Simulation summary

| compound | symmetry | functional | highest polar longitudinal frequency [cm-1] |
|---|---|---|---|
| TmPO4 | I41/amd | r2SCAN meta-GGA | 1194 |
| Y2O2Se | P-3m1 | r2SCAN meta-GGA | 571 |
| Cs2Te2 | Pbam | r2SCAN and r2SCAN+rVV10 | 99 |
| IO3 | P-1 | r2SCAN and r2SCAN+rVV10 | 921 |
| MgCr2Sb2(PO4)4 | P-1 | r2SCAN+U and HSE06 | 1287 |
| Zn3InAlSe6 | R3 | r2SCAN and r2SCAN+rVV10 | 377 |
| Tb(HCO2)3 | R3m | r2SCAN meta-GGA | 3065 |
| A-site-ordered perovskite LaCu3Fe4O12 | - | r2SCAN+U and HSE06 | 642 |
| HgCd4S5 | R3m | r2SCAN and r2SCAN+rVV10 | 299 |
| FeAs4 | C2221 | r2SCAN meta-GGA | 342 |
| Ca5V3O13 | P63/m | r2SCAN and HSE06 | 938 |
| CaAlAsO | P63mc | r2SCAN meta-GGA | 794 |
| CaV2O5 | Pmmn | PBEsol+U | 997 |
| Ca2Ge3O8 | C2/m | r2SCAN meta-GGA | 748 |
| alpha-quartz BeF2 | - | r2SCAN meta-GGA | 995 |
| Mg3Se2S | Cc | r2SCAN and r2SCAN+rVV10 | 388 |
| UH4C8O6 | P-1 | r2SCAN and r2SCAN+rVV10 | 3203 |
| Y2ScN3 | P-3m1 | r2SCAN meta-GGA | 604 |
| Li2CdSiO4 | Pmn21 | r2SCAN meta-GGA | 988 |
| NaSrP3O9 | P-1 | r2SCAN meta-GGA | 1334 |
| NaNbSe2 | P63/mmc | r2SCAN meta-GGA | 310 |
| Ca3GeO | Pnma | r2SCAN meta-GGA | 429 |
| Rb2CrF6 | Fm-3m | r2SCAN+U and HSE06 | 673 |
| Hf2O(PO4)2 | Cmce | r2SCAN meta-GGA | 1302 |